CH3O adsorbed on Mo(110) precovered with 2.3 (Cp) per nm², 1.75 nm² cell | rev-vdW-DF2 | shortest O–Mo bond length between adsorbate and surface: 2.14 Å | intramolecular C–H bond length of the adsorbed species: 1.10 Å | intramolecular C–O bond length of the adsorbed species: 1.43 Å